Calculated properties

TaYN2O (C2/m); RPA@r2SCAN (remark: doubtful: it includes the strain energy of another functional's geometry); total energy with respect to the Fmmm structure -16.00 meV per atom
L12 U3Si; PET-OMat-S (machine-learned potential); total energy with respect to the Fmmm structure 27.12 meV per atom